With transition-state theory on optB88-vdW//r2SCAN+rVV10, we obtain for aniline adsorbed on amorphous InGaZnO₄ film surface with an areal OH density of 6.9/nm² (supercell area of 1.16 nm²) (remark: not checked against measurements; one patch of a glass that a learned potential made; the slab has a lower form) an Arrhenius E_des for intact molecular desorption at 250 °C of 1.03 eV, a lg(k_des/s⁻¹), molecular desorption, T = 150 °C of 6.1, a lg(k_des/s⁻¹), molecular desorption, T = 250 °C of 8.5, a lg(k_des/s⁻¹), molecular desorption, T = 350 °C of 10.0 and a lg(k_des/s⁻¹), molecular desorption, T = 450 °C of 11.2. Calculations on a Si atom (bonded to 3 Si at 2.35 to 2.38 Å and 1 Ge at 2.42 Å; 1.9 Å into the Si0.75Ge0.25 from the interface) in a stack of SiO₂/relaxed Si₀.₇₅Ge₀.₂₅(001) with hybrid DFT (HSE06) (remark: one small model of the interface; the alloy is an ordered stand-in) yield a ground-state Si partial charge from intrinsic atomic orbitals of -0.03 e. Calculations on a perovskite cell of 4 SrTiO₃ units with co-substitution of 1 Ti by Ta and 1 O by N (stress-free P4 structure, lowest-energy arrangement identified) with DFT (PBEsol) (remark: not checked against measurements) yield an ω_min of the optical phonons at Γ (20-atom cell, nonanalytic term excluded) of 64 cm-1 and a highest optical phonon frequency at q = 0 (20-atom cell, no non-analytical correction) of 895 cm-1. Calculations on gaseous CH2Br⁻ (singlet, anion of: bromomethyl radical) with ωB97X-D3(BJ) yield a harmonic vibrational frequency of mode 1 of 6 (ascending order) of 409 cm-1, a harmonic vibrational frequency of mode 2 of 6 (ascending order) of 1021 cm-1, a harmonic vibrational frequency of mode 3 of 6 (ascending order) of 1029 cm-1, a harmonic vibrational frequency of mode 4 of 6 (ascending order) of 1396 cm-1, a harmonic vibrational frequency of mode 5 of 6 (ascending order) of 2929 cm-1 and a harmonic vibrational frequency of mode 6 of 6 (ascending order) of 2994 cm-1. Calculations on the reaction N-H* + SiMe2(nOct)(NMe2) → N-SiMe2(nOct)* + HNMe2 (SiMe2(nOct)(NMe2) = (dimethylamino)dimethyl(octyl)silane) on amorphous Si₃N₄ film surface with NH₂ and NH site densities of 4.3 and 4.3 nm⁻², respectively (A = 2.33 nm², P = 10 Pa) with transition-state theory on HSE06-D3(BJ)//r2SCAN+rVV10 (remark: r2SCAN+rVV10 missed its lab check on sticking probabilities; its edge-sharing tetrahedra may be unusually reactive; one patch of a glass that a learned potential made; the slab has a lower form) yield an Arrhenius activation energy of the reaction from the adsorbed state at 250 °C of 1.55 eV, a decadic logarithm of the rate coefficient in s⁻¹ for reaction out of the adsorbed state at 250 °C of -3.7, a log10 k_r (reverse reaction, k_r in s⁻¹) at 250 °C of -6.4 and a log10 of the probability of reaction per gas-surface collision at 250 °C of -13.0. With DFT (r2SCAN), we obtain for cubic Cu (Fm3̄m) (constant hydrostatic P = −2 GPa, tension ∥ [100], other σ_ij relaxed, σ and ε referenced to the state under P alone) (remark: past the first instability in r2SCAN) a ΔV/V_0 at 12.5% tensile strain of 4.1 %, a ΔV/V_0 at 15% tensile strain of 5.5 %, a ΔV/V_0 at 17.5% tensile strain of 6.9 %, a ΔV/V_0 at 20% tensile strain of 8.4 %, a ΔV/V_0 at 22.5% tensile strain of 10.0 % and a ΔV/V_0 at 25% tensile strain of 11.7 %. With r2SCAN-D4/SMD//B3LYP-D4, we obtain for HF-induced splitting of Si(OSiH₃)(OH)₂-OSiH₃ (SiO₂ model cluster) at its Si–O bond under aqueous conditions (associative attack at 1 molar etchant, with 4 more water molecules included explicitly) (remark: this method missed its lab check) a Gibbs free energy of the reactant complex relative to the separated reactants at 25 °C of 11.2 kJ mol⁻¹, a ΔG_TS1 relative to the sum of the isolated reactants (Si–F bond making, T = 25 °C) of 50.0 kJ mol⁻¹, a Gibbs free energy at 25 °C of adduct intermediate Int1 referenced to the infinitely separated reactants of 33.3 kJ mol⁻¹, a Gibbs free energy change from the separated reactants to the second intermediate, an adduct, at 25 °C of 40.7 kJ mol⁻¹, a G(INT3, adduct) − G(separated reactants) at 25 °C of 40.0 kJ mol⁻¹ and a relative free energy of the product complex (PC) at 25 °C, with the sum of the isolated reactants set to zero of 11.6 kJ mol⁻¹. With r2SCAN+rVV10, we obtain for the tetragonal (P42/nmc) phase of ZrO₂ doped with Gd on 6.25% of cation sites, with 1.56% of the O sites vacant for charge compensation (in-plane lattice fixed to the polar phase's (001) plane at -1% biaxial strain, most stable orientation of this phase, one Zr₃₀Gd₂O₆₃ special quasirandom structure) (remark: not checked against measurements) a shortest edge length of the pseudo-cubic unit cell of 5.037 Å, an intermediate pseudocubic lattice parameter of 5.122 Å and a longest pseudocubic lattice constant of 5.224 Å. With DFT (r2SCAN), we obtain for an In atom (bonded to 5 O; 3.09 Å from the defect) at interstitial H (charge -1; as a hydroxyl; nearest metals In at 2.6 Å, Ga at 2.7 Å, In at 2.7 Å, In at 3.1 Å and Zn at 3.2 Å) in amorphous indium gallium zinc oxide with an atomic ratio of In:Ga:Zn = 10:1:1 (remark: not checked against measurements; a learned potential made the glass; metals trap two of the electrons, and in HSE06 such forms are almost never as stable as charge +1; includes a lasting rearrangement of the glass; without the cell's charged background, about 0.2 eV higher per unit of positive charge; with the core hole its sign may differ) an In 1s XPS binding energy shift (initial-state approximation) referenced to the mean of all In sites in the defect-free film of -0.25 eV and an initial-state ΔBE(In 1s) vs. the same atom without the defect of -0.03 eV. Calculations on the reaction H2Se(g) → SeH* + H* (dissociative adsorption) at two neighbouring rebonded atoms at a step's foot (bare Si and bare Si) on otherwise H-covered Si(001)-2×1 with rebonded SB steps (4.73 nm² cell) with transition-state theory on r2SCAN+rVV10 (remark: this method missed its lab check on barriers) yield a log10 of the rate coefficient in s⁻¹ for crossing the barrier out of the adsorbed state at 800 °C of 11.6. With CCSD(T)//ωB97X-D3(BJ), we obtain for dissociative electron attachment to gas-phase PdF₃ yielding PdF₂⁻ + F (remark: not checked against measurements) a thermochemical threshold at 0 K of -1.63 eV. With r2SCAN+rVV10, we obtain for O₂ adsorbate on a bare germanium (100) substrate, p(2×2) buckled-dimer surface (coverage 0.78 per nm², reacted: split into 2 × O (on Ge), 1 O-O bond opened) (remark: this method missed its lab check; other products may be lower) a reactive adsorption energy from the gas (negative if exothermic) of -5.18 eV.